First-principles data

## CoMn3O8Y2 (space group Pm, no. 6)
DFT-r2SCAN results
maximum local magnetic moment: 3.89 μB
magnetic polarization J: 0.00 T
energy gain of the FM state over the most stable alternative spin configuration: -57.3 meV per magnetic atom